compound, space group, theory, ΔEf [eV atom⁻¹], experimental value
SrO, Pm-3m, DFT (r2SCAN), -2.60, "SrO (NaCl type, Fm-3m): formation enthalpy -592 kJ/mol (298 K)"
Mn6Si2B, P-62m, DFT (r2SCAN), -0.31, -
ordered Zr0.5Ti1.5C, "P-3m1, #164", revTPSS, -0.66, -
LiSiB, "F-43m, #216", DFT (r2SCAN), -0.18, -
LaCo3SiB, "P6/mmm, #191", DFT (r2SCAN), -0.40, -
FeB-type LaSi, -, DFT (r2SCAN), -0.80, formation enthalpy -130 kJ/mol (298 K)
NaSbI4, "P2/c, #13", r2SCAN+rVV10, -0.69, -
CuC6H10O4N2·2H2O, "P21, #4", r2SCAN+rVV10, -0.58, -